We ran r2SCAN on an In atom (bonded to 5 O at 2.06 to 2.24 Å) in non-crystalline InGaZnO4 (pristine structure from quench run 5) (remark: such values missed their lab check, which had only other elements; a learned potential made the glass) and found that its ¹¹⁵In quadrupolar coupling constant C_Q is 319 MHz and its electric field gradient asymmetry parameter is 0.29.